First-principles data

When heavily doped InP (F-43m) with 3.7% substitution of In by Si ([Si] = 7.3×10²⁰ cm⁻³) (neutral dopants in a periodic supercell, lattice constants fixed at the undoped r2SCAN+rVV10 values, without SOC) is calculated with HSE06 on r²SCAN geometries (remark: this method missed its lab check), the calculated change in the gap between the host-like VBM and CBM on doping is -0.201 eV.

When interstitial boron at the commensurate interface between Al3Sc(111) and the nitrogen-terminated TiN(111) surface (Γ = 1/0.87 atoms/nm², 1:4 interface supercell, twisted by 0°, TiN lattice strained -3.4% and -3.4%) is calculated with PBEsol (remark: the same calculation in r2SCAN missed its lab check; an idealized interface, with no sites tried inside the TiN; the conductor would break within itself first), the change in ideal work of separation per segregant atom, Rice-Wang thermodynamic model, segregant on the TiN fracture surface (negative if embrittling) is -4.66 eV.